DFT results

| crystal | space group | system | functional | result |
|---|---|---|---|---|
| WPdSi | Pnma | - | DFT (PBEsol) | atomic volume 14.1 Å³ per atom |
| CaMnO2 | P4/mmm | moments alternating up-down-up-down | HSE06 hybrid DFT | largest single-site spin moment (m_max) 3.422 Bohr magnetons |